Computed values

* CdAsP in I212121, orthorhombic, (121) surface: r2SCAN meta-GGA surface energy σ 0.56 J/m^2
* K2BaCu2O3 in Amm2, orthorhombic, temperature: 300: HSE06 hybrid DFT phonon thermal conductivity along c at 300 K from Boltzmann transport calculations with the HSE06 hybrid functional 1.22 W/(m·K)